r2SCAN+rVV10 run on Na2MoBr6 (R-3), ε = -4.5% along [11-20], all other strain components zero finished: calculated band-gap energy = 0.00 eV
DFT-PBEsol run on Cs2KAuF6 (Fm-3m) finished: average volume per atom = 19.7 A^3/atom
evGW@r2SCAN run on ordered Rb3Au2Br0.5Cl0.5 (I4/mmm), same cell size and shape as Cs6Au4BrCl finished: calculated band-gap energy = 2.95 eV
DFT-PBEsol run on Ag3AuSe2 (R32) finished: frequency of the lowest Γ-point optical mode (negative values denote imaginary frequencies) = 55.80 cm-1
DFT-PBEsol run on Ti3Os (Immm) finished: enthalpy of formation = -0.41 eV atom⁻¹
DFT-r2SCAN run on BaLa2HfO6 (R3) finished: static dielectric constant ε0 = 19.3
MACE-MPA-0 (machine-learned potential) run on YRe2Ga2C (P4/mmm), same cell size and shape as YMn2Ga2C (remark: without LO-TO splitting) finished: highest Γ-point phonon frequency = 731 cm-1
PET-MAD-S 1.6 (machine-learned potential) run on MoZr3Nb2N6 (P-6m2) finished: average volume per atom = 11.1 A^3/atom
DFT-HSE06 run on RbCl2F (P4/mmm), +1% uniaxial strain along [100] finished: average volume per atom = 28.1 A^3/atom
rigid-ion Morse (force field) run on TiSn3O8 (C222) finished: ΔH_mix relative to TiO2 (I41/amd) and SnO2 (I41/amd) = 7.075 meV atom⁻¹
DFT-PBEsol run on ScAlF6 (Fm-3m), on the lattice of YAlF6 (remark: without LO-TO splitting) finished: highest Γ-point phonon frequency = 549 cm-1
optB88-vdW run on Cs2AgAuTe2 (P-6m2) finished: average volume per atom = 38.2 A^3/atom